DFT results

## iridium (space group Fm-3m), freestanding 1.78-nm-thick (111)-oriented thin film, 8 atomic planes, ordered array of 7.8 F adatoms per nm² on the upper surface, at 300 K, current flow in the [10-1] direction
PBEsol + non-self-consistent spin-orbit coupling on rescaled r²SCAN geometries results
remark: not checked against measurements
ballistic conductance per unit width at E − EF = -0.2 eV: 31.6 G₀/nm
ballistic conductance per unit width at E − EF = -0.1 eV: 31.0 G₀/nm
ballistic conductance per unit width at E − EF = +0.1 eV: 30.1 G₀/nm
ballistic conductance per unit width at E − EF = +0.2 eV: 28.9 G₀/nm

## an intermediate of the gas-phase protolysis Mo(CH2CHCH2)Cp(CO)2 + HCl → MoCpCl(CO)2 + CH3CHCH2, singlet, whose only reacting bonds are the old Mo-C and the new H-C
PBE0-D3(BJ)//ωB97X-D3(BJ) results
remark: not checked against measurements
enthalpy relative to the separated reactants at 298 K: 86.7 kJ mol⁻¹

## gas-phase ion-pair formation e⁻ + MoO2Cl(OiPr) → MoO2(OiPr)⁺ + Cl⁻ + e⁻
PBE0-D3(BJ)//ωB97X-D3(BJ) results
remark: not checked against measurements
thermochemical threshold Eth(0 K): 9.17 eV

## gaseous MoS3, name: molybdenum trisulfide
r²SCAN-D4//ωB97X-D3(BJ) results
remark: not checked against measurements
vertical ionisation energy (VIE): 8.76 eV
vertical electron affinity (VEA): 3.12 eV
EA_ad: 3.50 eV
vertical photodetachment energy of the anion: 3.98 eV

## In-Ga-Zn oxide (amorphous, 1:2:1 metal atomic ratio), O atom (bonded to 1 In, 1 Ga and 1 Zn; 2.97 Å from the defect) at an O vacancy holding one H (charge +1; as H on metal; the missing O was bonded to 1 Ga and 3 Zn; nearest metals Zn at 1.7 Å, Zn at 1.9 Å, Zn at 2.1 Å, Ga at 2.7 Å and In at 3.5 Å)
LAK on r²SCAN geometries results
remark: such values missed their lab check; a learned potential made the glass
C_Q(¹⁷O): 4.83 MHz

## In-Ga-Zn oxide (amorphous, 4:2:3 metal atomic ratio), O atom (of a hydroxyl; neighbours Ga at 1.93 Å (which has 4 O), In at 2.28 Å (6 O); H at 1.010 Å; 1.01 Å from the defect) at interstitial H (charge +1; as a hydroxyl; nearest metals Ga at 2.4 Å, In at 2.7 Å, Ga at 2.8 Å, In at 2.8 Å and In at 2.8 Å)
LAK with a full core hole on r²SCAN geometries results
remark: such values missed their lab check; a learned potential made the glass
O K-edge XANES onset shift (same atom, with defect minus without): 1.88 eV
shift in the center of gravity of the O K-edge absorption relative to the same atom without the defect: 1.47 eV

## Mg on Zn's site with added H near the interface of amorphous Al2O3 on amorphous InGaZn4O7, 2.4 Å into the amorphous InGaZn4O7 from interface 1
HISS results
remark: one site in one model; shallow levels aren't counted
Fermi-level-independent charge state in the band gap of amorphous InGaZn4O7: 1 e

## single Sb atom on free-standing ML 1H-WS2 with an in-plane S divacancy, both vacancies in the top face at adjacent sites, at the saddle point for penetration through the sheet
r²SCAN+rVV10 results
sheet deformation energy: 7.56 eV